{"compound": "bare ruthenium(0001)", "system": "reaction [C3H8N]* + HfCp(NMe2)3 → NMe2* + [C3H8N]Hf(C5H5)(NMe2)2* (HfCp(NMe2)3 = (cyclopentadienyl)tris(dimethylamido)hafnium) at a full inhibitor layer of trimethylamine (bound by NMe3 → C3H8N* + ½ H2; 3.2 per nm²), lateral cell area: 1.57 nm²", "method": "r2SCAN+rVV10", "remark": "an unconfirmed saddle", "QTAIM charge of the reacting Ru atom at the transition state [e]": 0.08, "QTAIM charge of the reacting Hf atom at the transition state [e]": 2.38}
{"compound": "bare tungsten(110)", "system": "reaction Ru(chd)(CO)3 → Ru(chd)(CO)2* + CO* (Ru(chd)(CO)3 = tricarbonyl(1,3-cyclohexadiene)ruthenium), lateral cell area: 1.13 nm²", "method": "r2SCAN+rVV10", "QTAIM charge of the reacting Ru atom at the transition state [e]": 0.54, "QTAIM charge of the reacting C atom at the transition state [e]": 0.09}
{"compound": "bare platinum(111)", "system": "reaction Ru(tmm)(CO)3 → Ru(tmm)(CO)2* + CO* (Ru(tmm)(CO)3 = tricarbonyl(trimethylenemethane)ruthenium) at a full inhibitor layer of ethanol (bound by EtOH → C2H5O* + ½ H2; 4.2 per nm²), lateral cell area: 1.67 nm²", "method": "r2SCAN+rVV10", "remark": "the reference layer relaxed to a lower form", "QTAIM charge of the reacting Ru atom at the transition state [e]": 0.77, "QTAIM charge of the reacting C atom at the transition state [e]": 0.99}
{"compound": "amorphous Si3N4 with 4.3 NH2 and 4.3 NH per nm², carrying the product of Ru(dmbd)(CO)3 → Ru(dmbd)(CO)2* + CO", "system": "reaction Ru(dmbd)(CO)2* + H2 → Ru(dmbd)(CO)(H2)* + CO (with the co-reactant's H-H bond parted), lateral cell area: 1.16 nm²", "method": "r2SCAN+rVV10", "remark": "one patch of a glass that a learned potential made; the slab has a lower form", "QTAIM charge of the reacting Ru atom at the transition state [e]": 0.77, "QTAIM charge of the reacting C atom at the transition state [e]": 1.08}
{"compound": "AlN(0001), with NH2 on three in four of the top Al atoms and NH3 on the rest", "system": "reaction N-H* + Ru(acac)3 → N-Ru(acac)2* + Hacac (Ru(acac)3 = tris(acetylacetonato)ruthenium), 1.00 nm² cell", "method": "r2SCAN+rVV10", "remark": "crowded by its periodic images; the polar slab has an unscreened field", "QTAIM charge of the reacting Ru atom at the transition state [e]": 1.58}
{"compound": "bare Cu(111)", "system": "reaction Ru(tmm)(CO)3 → Ru(tmm)(CO)2* + CO* (Ru(tmm)(CO)3 = tricarbonyl(trimethylenemethane)ruthenium) at a full inhibitor layer of 1,3-dimethylimidazol-2-ylidene (bound by IMe → C5H7N2* + ½ H2; 3.4 per nm²), less one molecule per cell,, 1.48 nm² cell", "method": "r2SCAN+rVV10", "remark": "the inhibitors move aside, over an unknown barrier", "QTAIM charge of the reacting Ru atom at the transition state [e]": 0.70, "QTAIM charge of the reacting C atom at the transition state [e]": 0.68}
{"compound": "methylated amorphous SiO2 (a model of SiOCH), with 2.8 Si-CH3 and 1.4 OH per nm², carrying the product of O-H* + Ru(cymene)(chd) → O-Ru(cymene)(chd·H)*", "system": "reaction Ru(cymene)(chd·H)* + H2 → RuH(cymene)* + chd·H2, 1.45 nm² cell", "method": "r2SCAN+rVV10", "remark": "one patch of a glass that a learned potential made; the slab may have a lower form", "QTAIM charge of the reacting Ru atom at the transition state [e]": 0.91, "QTAIM charge of the reacting C atom at the transition state [e]": -0.14}
{"compound": "clean TiN (100) facet", "system": "reaction RuO4 → RuO3* + O* at a full inhibitor layer of pyridine (bound by pyridine → C5H4N* + ½ H2; 4.5 per nm²), less one molecule per cell,, lateral cell area: 1.78 nm²", "method": "r2SCAN+rVV10", "remark": "its electronic state is in doubt", "QTAIM charge of the reacting Ru atom at the transition state [e]": 1.15, "QTAIM charge of the reacting O atom at the transition state [e]": -1.05}